Formula; Space group; Case; Theory; Strain energy [meV/atom]; Mean in-plane normal stress in the tension-positive convention [GPa]
Li3Cl2At; Imm2; -1.2% biaxial strain in the (001) plane; PBEsol; 0.307; -0.167